First-principles data

r2SCAN with a full core hole predicts that an O atom (neighbours In at 2.08 Å (which has 6 O), In at 2.12 Å (5 O), In at 2.22 Å (6 O)) in amorphous InGaZnO4 of low density (5.53 g/cm³) (defect-free, quenched sample 5, 1 eV broadening, energy scale calibrated to ZnO's measured peak) (remark: not checked against measurements; a learned potential made the glass) has a σ_peak (O K-edge absorption, 1st of 3 peaks) of 1.15 Mb, a maximum cross-section σ_max of O K-edge absorption peak 2 of 3 of 0.78 Mb and an O K-edge NEXAFS cross section at the 3rd of 3 maxima of 0.45 Mb.
r2SCAN with half a core hole predicts that an O atom (neighbours Zn at 1.83 Å (which has 4 O), Zn at 1.90 Å (4 O), Zn at 1.90 Å (4 O); 3.15 Å from the defect) at an O vacancy (charge 0; the missing O was bonded to 4 Zn; nearest metals Zn at 1.4 Å, Zn at 1.9 Å, Zn at 1.9 Å, Ga at 3.3 Å and Zn at 3.5 Å) in amorphous Ga-Zn-O with Ga:Zn = 1:5 (1 eV line broadening, absolute energy scale set by the measured peak of ZnO) (remark: not checked against measurements; a learned potential made the glass) has a σ_peak (O K-edge absorption, 1st of 2 peaks) of 1.15 Mb and a maximum cross-section σ_max of O K-edge absorption peak 2 of 2 of 0.49 Mb.
r2SCAN with half a core hole gives an O atom (neighbours In at 2.10 Å (which has 3 O), In at 2.10 Å (5 O), In at 2.24 Å (6 O); 2.3 Å from the defect) at an O vacancy (charge 0; the missing O was bonded to 4 In; nearest metals In at 1.4 Å, In at 2.0 Å, In at 2.4 Å, In at 2.8 Å and Zn at 3.7 Å) in amorphous In-Zn-O with In:Zn = 2:1 (1 eV line broadening, absolute energy scale set by the measured peak of ZnO) (remark: not checked against measurements; a learned potential made the glass) a σ_peak (O K-edge absorption, 1st of 4 peaks) of 0.93 Mb, a maximum cross-section σ_max of O K-edge absorption peak 2 of 4 of 0.82 Mb, an O K-edge NEXAFS cross section at the 3rd of 4 maxima of 0.48 Mb and a σ_abs at the 4th of 4 O K-edge maxima of 0.52 Mb.
r2SCAN with a full core hole predicts that an O atom (neighbours Ga at 1.89 Å (which has 4 O), Ga at 1.91 Å (4 O), Ga at 1.96 Å (5 O); 2.47 Å from the defect) at an O vacancy (charge +2; the missing O was bonded to 3 Ga; nearest metals Ga at 2.2 Å, Ga at 2.2 Å, Ga at 2.8 Å, Ga at 3.3 Å and Zn at 3.4 Å) in amorphous Ga-Zn-O with Ga:Zn = 2:1 (1 eV line broadening, absolute energy scale set by the measured peak of ZnO) (remark: not checked against measurements; a learned potential made the glass; includes a lasting rearrangement of the glass) has a σ_peak (O K-edge absorption, 1st of 3 peaks) of 0.91 Mb, a maximum cross-section σ_max of O K-edge absorption peak 2 of 3 of 0.95 Mb and an O K-edge NEXAFS cross section at the 3rd of 3 maxima of 0.69 Mb.
r2SCAN with half a core hole gives an O atom (neighbours Zn at 1.92 Å (which has 4 O), Ga at 1.92 Å (4 O), Ga at 1.97 Å (5 O), In at 2.28 Å (6 O)) in In-Ga-Zn oxide (amorphous, 2:3:1 metal atomic ratio) (undefected host, quenched structure no. 6, broadening width 1 eV, energies corrected to reproduce the experimental peak in ZnO) (remark: not checked against measurements; a learned potential made the glass) a σ_peak (O K-edge absorption, 1st of 2 peaks) of 1.37 Mb and a maximum cross-section σ_max of O K-edge absorption peak 2 of 2 of 0.77 Mb.
r2SCAN with a full core hole gives an O atom (neighbours Ga at 1.84 Å (which has 4 O), Ga at 1.86 Å (4 O), Zn at 2.01 Å (4 O); 2.18 Å from the defect) at an O vacancy (charge +2; the missing O was bonded to 2 Ga and 1 Zn; nearest metals Ga at 2.0 Å, Ga at 2.3 Å, Ga at 2.6 Å, Zn at 2.7 Å and In at 3.4 Å) in In-Ga-Zn oxide (amorphous, 1:4:1 metal atomic ratio) (1 eV line broadening, absolute energy scale set by the measured peak of ZnO) (remark: not checked against measurements; a learned potential made the glass; includes a lasting rearrangement of the glass) a σ_peak (O K-edge absorption, 1st of 2 peaks) of 1.20 Mb and a maximum cross-section σ_max of O K-edge absorption peak 2 of 2 of 0.96 Mb.
LAK with a full core hole on r2SCAN geometries predicts that an O atom (neighbours Zn at 1.98 Å (which has 4 O), In at 2.10 Å (5 O), In at 2.26 Å (5 O), In at 2.28 Å (5 O)) in In-Ga-Zn oxide (amorphous, 5:1:3 metal atomic ratio) (undefected host, quenched structure no. 5, broadening width 1 eV, energies corrected to reproduce the experimental peak in ZnO) (remark: not checked against measurements; a learned potential made the glass) has a σ_peak (O K-edge absorption, 1st of 2 peaks) of 1.13 Mb and a maximum cross-section σ_max of O K-edge absorption peak 2 of 2 of 0.66 Mb.
r2SCAN with a full core hole gives an O atom (of a hydroxyl; neighbours In at 2.10 Å (which has 5 O), In at 2.27 Å (6 O); H at 0.981 Å; 0.98 Å from the defect) at interstitial H (charge +1; as a hydroxyl; nearest metals In at 2.6 Å, In at 2.6 Å, In at 2.6 Å, In at 2.7 Å and In at 2.8 Å) in amorphous In2O3 (1 eV line broadening, absolute energy scale set by the measured peak of ZnO) (remark: not checked against measurements; a learned potential made the glass) a σ_peak (O K-edge absorption, 1st of 4 peaks) of 0.61 Mb, a maximum cross-section σ_max of O K-edge absorption peak 2 of 4 of 1.08 Mb, an O K-edge NEXAFS cross section at the 3rd of 4 maxima of 0.70 Mb and a σ_abs at the 4th of 4 O K-edge maxima of 0.37 Mb.
LAK with a full core hole on r2SCAN geometries gives an O atom (neighbours Ga at 1.90 Å (which has 4 O), Zn at 1.99 Å (4 O), Zn at 2.15 Å (5 O), Zn at 2.21 Å (4 O); 2.55 Å from the defect) at an O vacancy (charge 0; the missing O was bonded to 2 Ga and 1 Zn; nearest metals Zn at 1.5 Å, Ga at 1.6 Å, Ga at 2.5 Å, Zn at 3.0 Å and Ga at 3.3 Å) in amorphous Ga-Zn oxide (Ga:Zn = 1:1) (1 eV broadening, energy scale calibrated to ZnO's measured peak) (remark: not checked against measurements; a learned potential made the glass) a σ_peak (O K-edge absorption, 1st of 3 peaks) of 1.12 Mb, a maximum cross-section σ_max of O K-edge absorption peak 2 of 3 of 1.06 Mb and an O K-edge NEXAFS cross section at the 3rd of 3 maxima of 0.46 Mb.
LAK with a full core hole on r2SCAN geometries predicts that an O atom (neighbours In at 2.06 Å (which has 5 O), In at 2.15 Å (6 O), In at 2.28 Å (6 O), In at 2.42 Å (6 O)) in amorphous In-Ga-O with In:Ga = 2:1 (undefected host, quenched structure no. 8, broadening width 1 eV, energies corrected to reproduce the experimental peak in ZnO) (remark: not checked against measurements; a learned potential made the glass) has a σ_peak (O K-edge absorption, 1st of 3 peaks) of 1.49 Mb, a maximum cross-section σ_max of O K-edge absorption peak 2 of 3 of 0.60 Mb and an O K-edge NEXAFS cross section at the 3rd of 3 maxima of 0.51 Mb.
LAK with a full core hole on r2SCAN geometries predicts that an O atom (neighbours Ga at 1.88 Å (which has 5 O), Zn at 1.92 Å (4 O), In at 2.07 Å (5 O)) in In-Ga-Zn oxide (amorphous, 4:1:1 metal atomic ratio) (defect-free cell from quench 5, reconstructed into a lower-energy geometry, 1 eV spectral smearing, energy scale anchored to the experimental peak of ZnO) (remark: not checked against measurements; a learned potential made the glass) has a σ_peak (O K-edge absorption, 1st of 4 peaks) of 0.88 Mb, a maximum cross-section σ_max of O K-edge absorption peak 2 of 4 of 0.69 Mb, an O K-edge NEXAFS cross section at the 3rd of 4 maxima of 0.48 Mb and a σ_abs at the 4th of 4 O K-edge maxima of 0.48 Mb.
r2SCAN with a full core hole predicts that an O atom (neighbours Ga at 1.83 Å (which has 5 O), Ga at 1.90 Å (5 O), In at 2.23 Å (6 O)) in amorphous In-Ga oxide (In:Ga = 1:2) (defect-free, quenched sample 8, 1 eV broadening, energy scale calibrated to ZnO's measured peak) (remark: not checked against measurements; a learned potential made the glass) has a σ_peak (O K-edge absorption, 1st of 3 peaks) of 0.85 Mb, a maximum cross-section σ_max of O K-edge absorption peak 2 of 3 of 1.07 Mb and an O K-edge NEXAFS cross section at the 3rd of 3 maxima of 0.97 Mb.
r2SCAN with a full core hole gives an O atom (neighbours In at 2.07 Å (which has 5 O), In at 2.09 Å (6 O), In at 2.09 Å (6 O)) in amorphous In-Ga-O with In:Ga = 1:1 (undefected host, quenched structure no. 8, broadening width 1 eV, energies corrected to reproduce the experimental peak in ZnO) (remark: not checked against measurements; a learned potential made the glass) a σ_peak (O K-edge absorption, 1st of 3 peaks) of 1.02 Mb, a maximum cross-section σ_max of O K-edge absorption peak 2 of 3 of 0.62 Mb and an O K-edge NEXAFS cross section at the 3rd of 3 maxima of 0.75 Mb.
r2SCAN with a full core hole gives an O atom (of a hydroxyl; neighbours Ga at 1.88 Å (which has 5 O), Ga at 1.88 Å (4 O); H at 0.971 Å; 0.97 Å from the defect) at interstitial H (charge +1; as a hydroxyl; nearest metals Ga at 2.4 Å, Ga at 2.5 Å, Ga at 2.7 Å, Ga at 2.7 Å and In at 3.5 Å) in amorphous In-Ga-O with In:Ga = 1:5 (1 eV line broadening, absolute energy scale set by the measured peak of ZnO) (remark: not checked against measurements; a learned potential made the glass; includes a lasting rearrangement of the glass) an O K-edge XAS cross section at the maximum of the sole peak of 1.68 Mb.
r2SCAN with a full core hole predicts that an O atom (neighbours Zn at 1.92 Å (which has 4 O), Zn at 1.98 Å (4 O), In at 2.05 Å (6 O), In at 2.10 Å (5 O)) in amorphous In-Zn-O with In:Zn = 1:3 (undefected host, quenched structure no. 5, broadening width 1 eV, energies corrected to reproduce the experimental peak in ZnO) (remark: not checked against measurements; a learned potential made the glass) has a σ_peak (O K-edge absorption, 1st of 3 peaks) of 0.92 Mb, a maximum cross-section σ_max of O K-edge absorption peak 2 of 3 of 0.82 Mb and an O K-edge NEXAFS cross section at the 3rd of 3 maxima of 0.40 Mb.
r2SCAN with a full core hole gives an O atom (neighbours In at 2.11 Å (which has 6 O), In at 2.16 Å (6 O), In at 2.21 Å (6 O), Zn at 2.22 Å (5 O)) in amorphous In-Ga-Zn oxide (In:Ga:Zn = 3:2:1) (defect-free, quenched sample 6, 1 eV broadening, energy scale calibrated to ZnO's measured peak) (remark: not checked against measurements; a learned potential made the glass) a σ_peak (O K-edge absorption, 1st of 4 peaks) of 1.07 Mb, a maximum cross-section σ_max of O K-edge absorption peak 2 of 4 of 0.71 Mb, an O K-edge NEXAFS cross section at the 3rd of 4 maxima of 0.67 Mb and a σ_abs at the 4th of 4 O K-edge maxima of 0.68 Mb.